{"compound": "cyclo[C(C)CCHCHCHCH]* + * → cyclo[C(C)CCCHCHCH]* + H* over Ru(10-15)", "method": "rev-vdW-DF2", "C-H distance in the transition state (breaking bond) [Å]": 1.67, "magnitude of the transition state's imaginary frequency (rigid slab) [cm-1]": 982, "net Bader charge on the adsorbate in the transition state [e]": -1.26, "zero-point correction to the forward barrier [eV]": -0.20}